Calculated properties

[GW (G0W0@r²SCAN)] vacancy-ordered double perovskite rubidium hexachloroplatinate, Rb-site K, 1 in 8: computed width of the largest electronic gap close to EF = 4.380 eV, computed electronic gap between occupied and empty levels = 4.380 eV
[r2SCAN meta-GGA] Cr3Pd7(010) (C2/m, No. 12), 7.7 Å thick (remark: not the ground state): net spin moment = 1.1 μB per atom
[rVV10] LaRh6Ge3As (P-6m2, No. 187), Zn dopant on a Ge site (Zn_Ge), 1 of 9 replaced: DOS near EF (about ±0.4 eV) = 0.420 states/eV per atom
[DFT-LDA] AgSnBi(100) (I4mm, No. 107), 5.0 Å thick (remark: doubtful): DOS near EF (about ±0.2 eV) = 0.373 states/eV per atom